clean Y2O3(111), bixbyite (D5_3) structure, top Y atom (originally bonded to 5 O) carrying 3 CF3COO (the surface has 3 H on its O atoms), 1.94 nm² surface cell by r2SCAN+rVV10 (remark: a state may be metastable) => q_Bader(Y) 2.25 e, Q_Bader(ligands, total) -2.64 e, outward atomic displacement of Y 0.15 Å, smallest bond length linking the yttrium atom to the surface 2.19 Å, number of remaining Y–surface bonds 4